First-principles data

formula, system, method, remark, result
GaN, "nitrogen self-interstitial, charge 0, spin 1/2, about Cs symmetry, nucleus: Ga with 4 N at 1.88 to 1.94 Å, 1.88 Å from the atom with the most spin", HSE, -, quadrupole coupling eQVzz/h of ⁶⁹Ga 20.8 MHz; field-gradient asymmetry η 0.01; net spin on the atom (in its Voronoi cell) -0.004 electrons; net s spin on the atom (in its PAW sphere) -0.004 electrons; net p spin on the atom (in its PAW sphere) -0.009 electrons; net d spin on the atom (in its PAW sphere) 0.005 electrons
monoclinic Ga2O3, "nitrogen atom occupying an oxygen lattice site next to a carbon atom occupying an oxygen lattice site, charge 0, spin 1/2, on the O site with 3 Ga at a mean 1.87 Å and the O site with 3 Ga at a mean 1.87 Å, about Cs symmetry, nucleus: Ga with 5 O at 1.94 to 2.10 Å and 1 N at 2.06 Å, 2.94 Å from the atom with the most spin", PBEsol on HSE06 geometries, this charge is never the stable one, quadrupole coupling eQVzz/h of ⁶⁹Ga 13.4 MHz; net spin on the atom (in its Voronoi cell) 0.000 electrons